crystal	space group	method	remark	result
LaAs2 (lanthanum diarsenide)	P2_1/c	r2SCAN+rVV10	without LO-TO splitting	highest-frequency Γ mode without LO–TO splitting 231 cm-1
Y3AlN	Pm-3m	r²SCAN	-	plasma energy ħω_p 3.2 eV; root-mean-square Fermi velocity 0.47 ×10⁶ m/s; electron–phonon coupling-weighted log-average phonon energy ħω_log 21 meV; λ-weighted rms phonon frequency √⟨ω²⟩ 27 meV; λ⟨ω²⟩ 160 meV²; phonon energy at which the cumulative electron-phonon coupling λ(ω) reaches half its total 19 meV